[HSE06] Sr4PbTe4Se [Cm] (remark: doubtful: it includes the strain energy of another functional's geometry): mixing enthalpy with respect to I4/m Sr₄PbSe₅ and I4/m Sr₄PbTe₅ = 11.72 meV per atom